First-principles data

scalar-relativistic LDA run on isolated neutral Nb–Sn atom pair, lowest electronic state found, head-on collision, by centre-of-mass energy (remark: not checked against measurements) finished: r_min(E = 1000 eV) = 0.699 Å, r_min(E = 3000 eV) = 0.4967 Å
scalar-relativistic ωB97M-V run on isolated neutral Te–Xe atom pair, lowest electronic state found, head-on collision, by centre-of-mass energy (remark: not checked against measurements) finished: r_min(E = 1 eV) = 2.603 Å, r_min(E = 3 eV) = 2.267 Å, r_min(E = 10 eV) = 1.957 Å, r_min(E = 30 eV) = 1.662 Å, r_min(E = 100 eV) = 1.320 Å, r_min(E = 300 eV) = 1.028 Å
scalar-relativistic MP2 run on isolated neutral Li–N atom pair, lowest electronic state found, head-on collision, by centre-of-mass energy (remark: not checked against measurements) finished: r_min(E = 1 eV) = 1.274 Å, r_min(E = 3 eV) = 1.165 Å, r_min(E = 10 eV) = 0.913 Å, r_min(E = 30 eV) = 0.638 Å, r_min(E = 100 eV) = 0.421 Å, r_min(E = 300 eV) = 0.2742 Å
scalar-relativistic LDA run on an isolated pair of neutral B and Ne atoms, lowest electronic state found, head-on collision, by centre-of-mass energy (remark: not checked against measurements) finished: r_min(E = 1 eV) = 1.589 Å, r_min(E = 3 eV) = 1.269 Å, r_min(E = 10 eV) = 0.985 Å, r_min(E = 30 eV) = 0.779 Å, r_min(E = 100 eV) = 0.575 Å, r_min(E = 300 eV) = 0.3987 Å
scalar-relativistic PBE0 run on an isolated pair of neutral W and Ir atoms, lowest electronic state found, head-on collision, by centre-of-mass energy (remark: not checked against measurements) finished: r_min(E = 300 eV) = 0.990 Å, r_min(E = 1000 eV) = 0.765 Å, r_min(E = 3000 eV) = 0.582 Å
scalar-relativistic MP2 run on isolated neutral B–Pd atom pair, lowest electronic state found, head-on collision, by centre-of-mass energy (remark: not checked against measurements; less sure, as one determinant describes the pair poorly) finished: r_min(E = 100 eV) = 0.786 Å
scalar-relativistic LDA run on isolated neutral K–Br atom pair, lowest electronic state found, head-on collision, by centre-of-mass energy (remark: not checked against measurements) finished: r_min(E = 1 eV) = 1.921 Å, r_min(E = 3 eV) = 1.837 Å, r_min(E = 10 eV) = 1.644 Å, r_min(E = 30 eV) = 1.368 Å, r_min(E = 100 eV) = 1.054 Å, r_min(E = 300 eV) = 0.785 Å
scalar-relativistic ωB97M-V run on an isolated pair of neutral Tl and Bi atoms, lowest electronic state found, head-on collision, by centre-of-mass energy (remark: not checked against measurements) finished: r_min(E = 300 eV) = 1.087 Å, r_min(E = 1000 eV) = 0.825 Å, r_min(E = 3000 eV) = 0.614 Å
scalar-relativistic ωB97M-V run on isolated neutral Se–Mo atom pair, lowest electronic state found, head-on collision, by centre-of-mass energy (remark: not checked against measurements) finished: r_min(E = 1 eV) = 1.805 Å, r_min(E = 3 eV) = 1.732 Å, r_min(E = 10 eV) = 1.586 Å, r_min(E = 30 eV) = 1.389 Å, r_min(E = 100 eV) = 1.123 Å, r_min(E = 300 eV) = 0.871 Å
scalar-relativistic r2SCAN run on isolated neutral Sr–I atom pair, lowest electronic state found, head-on collision, by centre-of-mass energy (remark: not checked against measurements) finished: r_min(E = 1000 eV) = 0.702 Å, r_min(E = 3000 eV) = 0.494 Å
scalar-relativistic CCSD(T) run on isolated neutral C–Os atom pair, lowest electronic state found, head-on collision, by centre-of-mass energy (remark: not checked against measurements; less sure, as one determinant describes the pair poorly) finished: r_min(E = 300 eV) = 0.643 Å
scalar-relativistic PBE0 run on isolated neutral Na–Cu atom pair, lowest electronic state found, head-on collision, by centre-of-mass energy (remark: not checked against measurements) finished: r_min(E = 1000 eV) = 0.426 Å, r_min(E = 3000 eV) = 0.2812 Å
scalar-relativistic PBE0 run on isolated neutral P–Ni atom pair, lowest electronic state found, head-on collision, by centre-of-mass energy (remark: not checked against measurements) finished: r_min(E = 1 eV) = 1.565 Å, r_min(E = 3 eV) = 1.482 Å, r_min(E = 10 eV) = 1.316 Å, r_min(E = 30 eV) = 1.109 Å, r_min(E = 100 eV) = 0.876 Å, r_min(E = 300 eV) = 0.681 Å
scalar-relativistic Hartree-Fock run on an isolated pair of neutral Ar and Rh atoms, lowest electronic state found, head-on collision, by centre-of-mass energy (remark: not checked against measurements) finished: r_min(E = 1000 eV) = 0.568 Å, r_min(E = 3000 eV) = 0.3878 Å
scalar-relativistic MP2 run on isolated neutral Xe–Pt atom pair, lowest electronic state found, head-on collision, by centre-of-mass energy (remark: not checked against measurements; lacks spin-orbit coupling, which matters here) finished: r_min(E = 1 eV) = 2.039 Å, r_min(E = 3 eV) = 1.933 Å, r_min(E = 10 eV) = 1.753 Å, r_min(E = 30 eV) = 1.538 Å, r_min(E = 100 eV) = 1.275 Å
scalar-relativistic CCSD(T) run on an isolated pair of neutral Co and Tc atoms, lowest electronic state found, head-on collision, by centre-of-mass energy (remark: not checked against measurements; less sure, as one determinant describes the pair poorly) finished: r_min(E = 1 eV) = 1.701 Å, r_min(E = 3 eV) = 1.603 Å, r_min(E = 10 eV) = 1.414 Å, r_min(E = 30 eV) = 1.229 Å
scalar-relativistic PBE0 run on an isolated pair of neutral Ca and W atoms, lowest electronic state found, head-on collision, by centre-of-mass energy (remark: not checked against measurements) finished: r_min(E = 300 eV) = 0.842 Å, r_min(E = 1000 eV) = 0.611 Å, r_min(E = 3000 eV) = 0.435 Å
scalar-relativistic ωB97M-V run on isolated neutral Mn–Re atom pair, lowest electronic state found, head-on collision, by centre-of-mass energy (remark: not checked against measurements) finished: r_min(E = 300 eV) = 0.843 Å, r_min(E = 1000 eV) = 0.637 Å, r_min(E = 3000 eV) = 0.4608 Å
scalar-relativistic MP2 run on isolated neutral Nb–Re atom pair, lowest electronic state found, head-on collision, by centre-of-mass energy (remark: not checked against measurements) finished: r_min(E = 1000 eV) = 0.710 Å, r_min(E = 3000 eV) = 0.523 Å
scalar-relativistic ωB97M-V run on isolated neutral Li–Co atom pair, lowest electronic state found, head-on collision, by centre-of-mass energy (remark: not checked against measurements) finished: r_min(E = 1000 eV) = 0.260 Å, r_min(E = 3000 eV) = 0.1512 Å
scalar-relativistic CCSD(T) run on isolated neutral Cs–Hf atom pair, lowest electronic state found, head-on collision, by centre-of-mass energy (remark: not checked against measurements) finished: r_min(E = 300 eV) = 1.012 Å
scalar-relativistic Hartree-Fock run on isolated neutral Co–Ag atom pair, lowest electronic state found, head-on collision, by centre-of-mass energy (remark: not checked against measurements) finished: r_min(E = 1 eV) = 2.160 Å, r_min(E = 3 eV) = 1.933 Å, r_min(E = 10 eV) = 1.646 Å, r_min(E = 30 eV) = 1.373 Å, r_min(E = 100 eV) = 1.076 Å, r_min(E = 300 eV) = 0.827 Å
scalar-relativistic MP2 run on an isolated pair of neutral As and Sr atoms, lowest electronic state found, head-on collision, by centre-of-mass energy (remark: not checked against measurements) finished: r_min(E = 1 eV) = 2.184 Å, r_min(E = 3 eV) = 1.990 Å, r_min(E = 10 eV) = 1.715 Å, r_min(E = 30 eV) = 1.423 Å, r_min(E = 100 eV) = 1.118 Å, r_min(E = 300 eV) = 0.850 Å
scalar-relativistic Hartree-Fock run on an isolated pair of neutral Al and Zr atoms, lowest electronic state found, head-on collision, by centre-of-mass energy (remark: not checked against measurements) finished: r_min(E = 1 eV) = 2.102 Å, r_min(E = 3 eV) = 1.930 Å, r_min(E = 10 eV) = 1.626 Å, r_min(E = 30 eV) = 1.331 Å, r_min(E = 100 eV) = 1.023 Å, r_min(E = 300 eV) = 0.740 Å
scalar-relativistic LDA run on isolated neutral Ar–Nb atom pair, lowest electronic state found, head-on collision, by centre-of-mass energy (remark: not checked against measurements) finished: r_min(E = 1 eV) = 2.052 Å, r_min(E = 3 eV) = 1.875 Å, r_min(E = 10 eV) = 1.622 Å, r_min(E = 30 eV) = 1.351 Å, r_min(E = 100 eV) = 1.052 Å, r_min(E = 300 eV) = 0.804 Å
scalar-relativistic Hartree-Fock run on isolated neutral Cl–Ti atom pair, lowest electronic state found, head-on collision, by centre-of-mass energy (remark: not checked against measurements) finished: r_min(E = 1 eV) = 1.756 Å, r_min(E = 3 eV) = 1.672 Å, r_min(E = 10 eV) = 1.494 Å, r_min(E = 30 eV) = 1.251 Å, r_min(E = 100 eV) = 0.943 Å, r_min(E = 300 eV) = 0.712 Å
scalar-relativistic Hartree-Fock run on an isolated pair of neutral Xe and Bi atoms, lowest electronic state found, head-on collision, by centre-of-mass energy (remark: not checked against measurements; lacks spin-orbit coupling, which matters here) finished: r_min(E = 1 eV) = 3.124 Å, r_min(E = 3 eV) = 2.647 Å, r_min(E = 10 eV) = 2.102 Å, r_min(E = 30 eV) = 1.735 Å, r_min(E = 100 eV) = 1.367 Å
scalar-relativistic ωB97M-V run on isolated neutral Cl–Ga atom pair, lowest electronic state found, head-on collision, by centre-of-mass energy (remark: not checked against measurements) finished: r_min(E = 1 eV) = 1.599 Å, r_min(E = 3 eV) = 1.541 Å, r_min(E = 10 eV) = 1.408 Å, r_min(E = 30 eV) = 1.213 Å, r_min(E = 100 eV) = 0.942 Å, r_min(E = 300 eV) = 0.710 Å
scalar-relativistic MP2 run on an isolated pair of neutral K and Sr atoms, lowest electronic state found, head-on collision, by centre-of-mass energy (remark: not checked against measurements) finished: r_min(E = 1000 eV) = 0.550 Å
scalar-relativistic MP2 run on an isolated pair of neutral Ni and Re atoms, lowest electronic state found, head-on collision, by centre-of-mass energy (remark: not checked against measurements; lacks spin-orbit coupling, which matters here; far from CCSD(T), as second order isn't enough) finished: r_min(E = 10 eV) = 1.480 Å
scalar-relativistic Hartree-Fock run on isolated neutral B–Ar atom pair, lowest electronic state found, head-on collision, by centre-of-mass energy (remark: not checked against measurements) finished: r_min(E = 1000 eV) = 0.2959 Å, r_min(E = 3000 eV) = 0.1672 Å
scalar-relativistic r2SCAN run on isolated neutral Na–Bi atom pair, lowest electronic state found, head-on collision, by centre-of-mass energy (remark: not checked against measurements) finished: r_min(E = 300 eV) = 0.798 Å, r_min(E = 1000 eV) = 0.556 Å, r_min(E = 3000 eV) = 0.3829 Å